Simulation summary

When ScIrBi [I4mm] is calculated with r2SCAN+rVV10, the density is 11.23 g/cm³, the energy above competing phases is 77 meV/atom, the cohesive energy is 5.45 eV/atom and the states at Fermi level is 0.31 per eV per atom.